Calculated properties

PBE0-D3(BJ)/SMD//B3LYP-D4 with no outer waters and a literature proton hydration energy gives [WO2Cl2(OH)(H2O)]⁻ = [WO2Cl2(OH)2]²⁻ + H⁺ (aqueous) (remark: the same calculation in ωB97M-V/SMD missed its lab check; the method's mean absolute error on like measurements is 4.1 log units) an acidity constant pK_a at 25 °C of 6.0.

RPBE ΔSCF on r²SCAN+rVV10 geometries gives a C atom (bonded to 2 H, C and S) of intact adsorbed EtSH on Ru(0001), with a quarter layer of O in hcp hollows (2×2) (coverage 0.99 per nm²) (remark: its lab check passed, but had no case like this) a BE(C 1s) relative to the Fermi edge with single-line experimental calibration of 284.91 eV.